Formula	Symmetry	Case	Functional	Result
GaAl2N3	No. 119	-	GGA-PBEsol	lattice parameter a 3.127 Å; unit-cell parameter c 13.21 Å; density 4.258 g/cm3; mean NN distance 1.903 Å
BaSrTi2S6	No. 187	-	GGA-PBE	lattice parameter a 6.717 Å; unit-cell parameter c 5.820 Å; density 3.747 g/cm3; mean NN distance 2.617 Å
SnGe4Te5	No. 139	-	GGA-PBE	lattice parameter a 4.318 Å; unit-cell parameter c 30.50 Å; density 6.115 g/cm3; mean NN distance 2.978 Å; shortest Te–neighbor distance in the first coordination shell 2.945 Å; d_max from Te to its first coordination shell 3.158 Å
InGa3Se2S2	No. 156	(0001) plane strained biaxially by +3.6%	PBE+D3(BJ)	lattice parameter a 3.889 Å; unit-cell parameter c 15.55 Å; density 4.452 g/cm3; mean NN distance 2.494 Å; shortest Se–neighbor distance in the first coordination shell 2.514 Å; d_max from Se to its first coordination shell 2.518 Å
Cd2Zn3S5	No. 160	-	GGA-PBEsol	lattice parameter a 3.904 Å; unit-cell parameter c 48.55 Å; density 4.519 g/cm3; mean NN distance 2.358 Å; shortest Zn–neighbor distance in the first coordination shell 2.313 Å; d_max from Zn to its first coordination shell 2.366 Å
La2MnCoSi2	No. 115	(001) plane strained biaxially by -1%	GGA-PBE	lattice parameter a 4.058 Å; unit-cell parameter c 7.384 Å; density 6.117 g/cm3; mean NN distance 2.588 Å; shortest Mn–neighbor distance in the first coordination shell 2.350 Å; d_max from Mn to its first coordination shell 2.350 Å
TaNbTe4	No. 187	(0001) plane strained biaxially by -2%	rev-vdW-DF2	lattice parameter a 3.589 Å; unit-cell parameter c 14.01 Å; density 8.332 g/cm3; mean NN distance 2.792 Å; shortest Ta–neighbor distance in the first coordination shell 2.791 Å; d_max from Ta to its first coordination shell 2.791 Å
TaNbO5	Pm	-	DFT-LDA	lattice parameter a 3.817 Å; unit-cell parameter c 6.745 Å; density 6.200 g/cm3; conventional-cell β 106.3 degrees